{"compound": "surface reaction MoBr* + H* = Mo* + HBr* on the (321) facet of Mo", "method": "r²SCAN+rVV10//rev-vdW-DF2", "remark": "the same calculation in rev-vdW-DF2 missed its lab check; no saddle, and the path may rise further; the top lies below the separated reactants or products", "energy barrier of the proposed pathway from the isolated adsorbed reactants [eV]": 2.03}
{"compound": "the reaction PtF6* + SiI3* → PtF5* + SiFI3* on Si-terminated PtSi(011) (axes b < a < c)", "method": "optB88-vdW//rev-vdW-DF2", "remark": "the same calculation in rev-vdW-DF2 missed its lab check; a pose with a barely broken bond is lower; no saddle, as the path falls straight to the products; further bonds break past the saddle; the top lies below the separated reactants or products", "energy barrier of the proposed pathway from the isolated adsorbed reactants [eV]": -0.26}
{"compound": "the reaction BH3* + Cl* → BH2* + HCl* on Ru(0001)", "method": "optB88-vdW//rev-vdW-DF2", "remark": "the same calculation in rev-vdW-DF2 missed its lab check; no saddle, and the path may rise further", "energy barrier of the proposed pathway from the isolated adsorbed reactants [eV]": 2.10}
{"compound": "the reaction Ta(NH2)Br* + H* → Ta(NH2)* + HBr* on N-terminated ε-TaN(10-11)", "method": "RPBE//rev-vdW-DF2", "remark": "probably too high; no saddle, and the path may rise further", "energy barrier of the proposed pathway from the isolated adsorbed reactants [eV]": 3.30}
{"compound": "elementary step *AlF + *H → *Al + *HF over Ir(111)", "method": "r²SCAN+rVV10//rev-vdW-DF2", "remark": "the same calculation in rev-vdW-DF2 missed its lab check; a lower minimum lies just before the saddle; no saddle was found on the path; the top lies below the separated reactants or products", "energy barrier of the proposed pathway from the isolated adsorbed reactants [eV]": 2.60}
{"compound": "*BH3 + *Cl → *BH2 + *HCl on Rh(211)", "method": "optB88-vdW//rev-vdW-DF2", "remark": "the same calculation in rev-vdW-DF2 missed its lab check; probably too high; no saddle, and the path may rise further; a reactant or product has no intact minimum", "energy barrier of the proposed pathway from the isolated adsorbed reactants [eV]": 1.70}
{"compound": "step AlI* + H* ⟶ HI* + Al* on the mixed Al/Co-terminated CoAl(110) slab", "method": "rev-vdW-DF2", "remark": "this method missed its lab check; no saddle, and the path may rise further; the top lies below the separated reactants or products", "energy barrier of the proposed pathway from the isolated adsorbed reactants [eV]": 1.84}
{"compound": "Ti(NH)I* + H* → Ti(NH)* + HI* on TiN(100) (N/Ti termination)", "method": "r²SCAN+rVV10//rev-vdW-DF2", "remark": "the same calculation in rev-vdW-DF2 missed its lab check; no saddle, and the path may rise further; the top lies below the separated reactants or products", "energy barrier of the proposed pathway from the isolated adsorbed reactants [eV]": 2.68}